DFT results

We ran DFT (r2SCAN) on ScZrVNi3 in R3m and found that its magnetic ordering (Curie) temperature is 107 K, its mean-field critical temperature is 126 K, its Curie–Weiss θ is 126 K and its magnon band width is 69 meV.